TiCu$_2$Al$_2$ intermetallic in I4/mmm, No. 139 | HSE | net magnetic moment 0.19 μB/atom
Ag$_2$MgGeSe$_2$Te$_2$ in C2, No. 5 | HISS | calculated smallest direct gap 1.430 eV | hole mass (harmonic mean over directions) 0.354 m_e
HfZrPt2S8 in C2/m | HSE06+D3(BJ) (remark: doubtful) | mean electron effective mass 0.52 m_e
BeHg$_3$S$_2$Se$_2$ in Fmm2, No. 42, (001) biaxial strain, ε = +2% | HSE | lattice constant a 8.306 Å | lattice constant b 8.402 Å | lattice constant c 11.14 Å | density 7.114 g/cm³ | mean distance to the nearest neighbour 2.332 Å | shortest distance from Be to its first shell of neighbours 2.108 Å
gold aluminum sulfide (AuAlS$_2$) in R-3m, No. 166 | TASK | hole mass (harmonic mean over directions) 0.619 m_e
lanthanum nickel germanide (LaNiGe) in I4$_1$md, No. 109 | r²SCAN+SOC | density of states within about 0.2 eV of the Fermi level 0.711 states/eV per atom
magnesium aluminate spinel in Fd-3m, No. 227 | r²SCAN | static dielectric constant 7.9; vs measured: static permittivity 8.5 (spinel)
Zn$_2$CdC$_3$N$_6$ in C2/m, No. 12 | GGA-PBEsol | calculated band gap 2.09 eV
InAl$_2$P$_2$Sb in I-4m2, No. 119, P = 2 GPa | GGA-PBEsol (remark: without LO-TO splitting) | highest zone-center phonon frequency 406 cm-1
Cu$_2$ZnSnS$_3$Se in P1, No. 1, uniaxial strain ∥ [010]: +2% | evGW@r²SCAN | calculated smallest direct gap 0.587 eV
indium vanadium oxide (In$_3$VO$_4$) in Imm2, No. 44 | HSE | calculated smallest direct gap 1.777 eV | hole mass (harmonic mean over directions) 0.360 m_e
yttrium scandium vanadium oxide (YScV$_2$O$_8$) in I-4, No. 82 | r²SCAN+D3(BJ) (remark: doubtful) | hole mass (harmonic mean over directions) 1.960 m_e